SrPtUO6 in P-31c / r2SCAN / 5d orbital population per Pt atom (occupied states) 7.6 / VBM-referenced center of mass of the occupied Pt 5d partial DOS -3.93 eV / 6d orbital population per U atom (occupied states) 1.6 / VBM-referenced center of mass of the occupied U 6d partial DOS -4.30 eV / 5f orbital population per U atom (occupied states) 2.5 / VBM-referenced center of mass of the occupied U 5f partial DOS -2.41 eV
SrPd2GaAs in P4/nmm / r2SCAN / 4s orbital population per As atom (occupied states) 1.7 / arsenic 4s band centre (filled states only, Fermi level at zero) -11.44 eV / 4p orbital population per As atom (occupied states) 3.9 / arsenic 4p band centre (filled states only, Fermi level at zero) -3.51 eV
CeSeSI2 in C2/m / r²SCAN+rVV10 / 5d orbital population per Ce atom (occupied states) 2.2 / 4f orbital population per Ce atom (occupied states) 1.1 / VBM-referenced center of mass of the occupied Ce 4f partial DOS -0.74 eV / 4p orbital population per Se atom (occupied states) 4.0 / VBM-referenced center of mass of the occupied Se 4p partial DOS -2.28 eV / 3p orbital population per S atom (occupied states) 4.2
C4H4N4Cl2 in P21/c / r²SCAN+rVV10 / 2p orbital population per C atom (occupied states) 2.0 / VBM-referenced center of mass of the occupied C 2p partial DOS -6.41 eV / 1s orbital population per H atom (occupied states) 0.4 / VBM-referenced center of mass of the occupied H 1s partial DOS -7.96 eV / 2p orbital population per N atom (occupied states) 3.6 / VBM-referenced center of mass of the occupied N 2p partial DOS -5.29 eV
LaPd6B in R-3m / r2SCAN / 5d orbital population per La atom (occupied states) 1.9 / lanthanum 5d band centre (filled states only, Fermi level at zero) -2.55 eV / 4f orbital population per La atom (occupied states) 0.2 / lanthanum 4f band centre (filled states only, Fermi level at zero) -2.17 eV / 4d orbital population per Pd atom (occupied states) 9.3 / palladium 4d band centre (filled states only, Fermi level at zero) -2.66 eV
V4GaC2As in P-6m2 / r2SCAN / 3d orbital population per V atom (occupied states) 3.9 / vanadium 3d band centre (filled states only, Fermi level at zero) -2.81 eV / 4s orbital population per Ga atom (occupied states) 1.2 / gallium 4s band centre (filled states only, Fermi level at zero) -6.53 eV / 4p orbital population per Ga atom (occupied states) 2.3 / gallium 4p band centre (filled states only, Fermi level at zero) -3.30 eV
La3CoSb in Pm-3m / r²SCAN+rVV10 / 5s orbital population per Sb atom (occupied states) 1.6 / antimony 5s band centre (filled states only, Fermi level at zero) -9.34 eV / 5p orbital population per Sb atom (occupied states) 3.8 / antimony 5p band centre (filled states only, Fermi level at zero) -2.63 eV
La2PtZn2 in C2/m / r2SCAN / 3d orbital population per Zn atom (occupied states) 9.9 / zinc 3d band centre (filled states only, Fermi level at zero) -7.41 eV
La2NiPd4Sb3 in P-4m2 / r2SCAN / 4d orbital population per Pd atom (occupied states) 9.3 / palladium 4d band centre (filled states only, Fermi level at zero) -3.40 eV / 5s orbital population per Sb atom (occupied states) 1.5 / antimony 5s band centre (filled states only, Fermi level at zero) -10.09 eV / 5p orbital population per Sb atom (occupied states) 3.5 / antimony 5p band centre (filled states only, Fermi level at zero) -3.45 eV
Na2CoU2(C2O4)6·4H2O in P-1 / r²SCAN+U / 3d orbital population per Co atom (occupied states) 7.2 / VBM-referenced center of mass of the occupied Co 3d partial DOS -2.65 eV / 6d orbital population per U atom (occupied states) 1.4 / VBM-referenced center of mass of the occupied U 6d partial DOS -5.72 eV / 5f orbital population per U atom (occupied states) 2.6 / VBM-referenced center of mass of the occupied U 5f partial DOS -0.72 eV
C13H13BrN2O5 in P21 / r²SCAN+rVV10 / 2p orbital population per N atom (occupied states) 2.9 / VBM-referenced center of mass of the occupied N 2p partial DOS -6.86 eV / 4p orbital population per Br atom (occupied states) 5.0 / VBM-referenced center of mass of the occupied Br 4p partial DOS -2.92 eV
Nb2Ru5Ge in Pbam / r2SCAN / 4p orbital population per Ge atom (occupied states) 2.8 / germanium 4p band centre (filled states only, Fermi level at zero) -4.15 eV